Calculated properties

Bi1 Hg7 O8 (space group No. 1) (intermediate pair configuration) was studied in optPBE-vdW, where its theoretical maximum gap around the Fermi energy equals 0.621 eV and its theoretical energy gap between occupied and unoccupied states equals 0.621 eV.